Calculated properties

r²SCAN+rVV10 predicts that Ba3SbBO3 (P63/mmc) has a Ba root mean square displacement (1D RMSD) at 0 K of 0.039 angstrom, a Sb root mean square displacement (1D RMSD) at 0 K of 0.041 angstrom, a B root mean square displacement (1D RMSD) at 0 K of 0.055 angstrom and an O root mean square displacement (1D RMSD) at 0 K of 0.063 angstrom. r²SCAN with spin–orbit coupling predicts that electrons in Ca2MoO5 (C2) (remark: The electrons are so heavy that they may hop rather than move in bands, which the calculation assumes) has a thermopower S with 1e+18 carriers/cm³ at room temperature of -759 μV K⁻¹, a thermopower S with 1e+19 carriers/cm³ at room temperature of -561 μV K⁻¹, a thermopower S with 1e+20 carriers/cm³ at room temperature of -366 μV K⁻¹ and a thermopower S with 1e+21 carriers/cm³ at room temperature of -190 μV K⁻¹. r2SCAN meta-GGA gives barium titanium oxide (Amm2, #38) a root mean square displacement (RMSD) of oxygen atoms along a single axis at 0 K of 5.6 pm, a root mean square displacement (RMSD) of oxygen atoms along a single axis at room temperature of 7.7 pm, a root mean square displacement (RMSD) of titanium atoms along a single axis at 0 K of 3.9 pm, a root mean square displacement (RMSD) of titanium atoms along a single axis at room temperature of 6.6 pm, a root mean square displacement (RMSD) of barium atoms along a single axis at 0 K of 3.3 pm and a root mean square displacement (RMSD) of barium atoms along a single axis at room temperature of 6.9 pm. r2SCAN meta-GGA predicts that Ca2Ni12P7 (calcium nickel phosphide) (P-6, #174) has a ħω_ph at 50% of cumulative ρ(77 K) of 13 meV.